First-principles data

orthorhombic ordered Cd0.375Zn0.625Se (Pmm2, No. 25), H_i^{×} center, 32-atom supercell
functional: DFT (r2SCAN)
M_tot per cell: 1 μ_B

cubic MgZrRhAl (F-43m, No. 216), Rh_Mg^{×} center, 32-atom supercell
functional: r2SCAN0
remark: doubtful
M_tot per cell: 0.250 μ_B
largest local spin magnetic moment μ_spin: 0.122 μ_B

Sc2I3 (C2/m), neutral Sc vacancy (4-fold site), 30-atom cell
functional: r2SCAN+D3(BJ)-ATM
M_tot per cell: 3 μ_B
largest local spin magnetic moment μ_spin: 0.356 μ_B

orthorhombic SrLaAgS2Te (Cmcm, No. 63), Bi_Te center, dopant: Bi, 16.7%
functional: r2SCAN+rVV10
remark: doubtful: the k-mesh, or the interpolation on it, may be too coarse
M_tot per cell: 0.333 μ_B
largest local spin magnetic moment μ_spin: 0.093 μ_B

monoclinic ScAuOSe (P2_1, No. 4), Se_Au^{×} center (2-fold site), 32-atom supercell
functional: DFT (PBEsol)
remark: doubtful
M_tot per cell: 0.333 μ_B
largest local spin magnetic moment μ_spin: 0.060 μ_B

Mg2Zn3Se2Te3 (Cm), In substituting for Zn (site 1 of 3), 1 in 9
functional: PBEsol+D3
remark: doubtful: the moment doesn't fit the electron count, so bands are partly filled on this k-mesh
M_tot per cell: 0.873 μ_B
largest local spin magnetic moment μ_spin: 0.230 μ_B

triclinic Cs2ThH2S4 (P-1, No. 2), P_S center (next to 2 Th), substitution level 1/16
functional: r2SCAN+D4
M_tot per cell: 1 μ_B
largest local spin magnetic moment μ_spin: 0.567 μ_B

calcite-type FeBO3 (R-3c), Co substituting for Fe, 1 in 8
functional: r2SCAN+rVV10
M_tot per cell: 1 μ_B
largest local spin magnetic moment μ_spin: 3.927 μ_B